formula; symmetry; experiment; method; longitudinal sound speed of a polycrystal [km/s]; shear sound speed of a polycrystal [km/s]; Debye temperature from the elastic constants [K]
titanium dioxide (TiO2); C2, No. 5; "TiO2 (rutile, P42/mnm): longitudinal speed of sound 9.21 km/s, transverse speed of sound 5.04 km/s (isotropic polycrystalline average); TiO2 (tetragonal): Debye temperature 760 K (single crystal)"; r²SCAN, from the elastic constants; 4.82; 2.99; 384